transition-state theory on r²SCAN+rVV10 gives one CO molecule in vitreous GeS2 (remark: not checked against measurements; a learned potential made the glass; uncertain by an order of magnitude or more; a real film may be far more permeable; in some cells the barrier is only a lower bound for its path, or one of the path's saddles is unconfirmed, so the barrier may be too low) a dilute-gas permeability at 25 °C (log10 of the value in mol/(m s Pa), median of 5 cells) of -23.6, a dilute-gas permeability at 200 °C (log10 of the value in mol/(m s Pa), median of 5 cells) of -20.4 and a dilute-gas permeability at 400 °C (log10 of the value in mol/(m s Pa), median of 5 cells) of -18.6.